Compound & Space group & Method & Mean atomic volume [Å³ per atom] \\
\hline
La$_2$MgSi$_2$Te$_2$ & R$\bar{3}$m, No. 166 & r²SCAN & 26.5 \\